DFT results

At the r²SCAN + SOC level, CuPt-ordered Ga$_{0.5}$Al$_{0.5}$As shows a valence-band split-off energy of 0.31 eV, a valence-band spin splitting of 0.00 meV, a conduction-band spin splitting Δ$_c$ of 0.00 meV and a conduction-band spin-splitting coefficient α of 0.17 eV Å. According to r²SCAN + SOC, cubic K$_2$NaIrH$_6$ (space group Fm$\bar{3}$m, cubic) has a valence-band split-off energy of 0.62 eV, a valence-band spin splitting of 0.00 meV, a valence-band spin-splitting coefficient α of 0.00 eV Å, a conduction-band spin splitting Δ$_c$ of 0.00 meV and a conduction-band spin-splitting coefficient α of 0.00 eV Å. According to r²SCAN + SOC, cubic Ca$_3$BiBr$_3$ (space group Pm$\bar{3}$m, cubic) has a valence-band split-off energy of 1.67 eV, a valence-band spin splitting of 0.00 meV, a valence-band spin-splitting coefficient α of 0.00 eV Å, a conduction-band spin splitting Δ$_c$ of 0.00 meV and a conduction-band spin-splitting coefficient α of 0.00 eV Å. At the r²SCAN + SOC level, tetragonal CaMgSe$_2$ (space group P4/mmm, tetragonal) shows a valence-band split-off energy of 0.40 eV, a valence-band spin splitting of 0.00 meV, a valence-band spin-splitting coefficient α of 0.00 eV Å, a conduction-band spin splitting Δ$_c$ of 0.00 meV and a conduction-band spin-splitting coefficient α of 0.00 eV Å.